Computed values

| crystal | system | functional | Bader charge on Mo in the ground state [e] | Bader charge on Mo in the core-hole state, including the charge of the hole [e] |
|---|---|---|---|---|
| Mo(110), with half a layer of O in threefold hollows (2×1) | surface Mo atom (bonded to 2 O and 10 Mo, and to O of the adsorbate; 1.1 Å below the adsorbate-free surface's top heavy atom) beside intact adsorbed EtCOOH, coverage 0.89 per nm² | r²SCAN on r²SCAN+rVV10 geometries | 0.76 | 0.30 |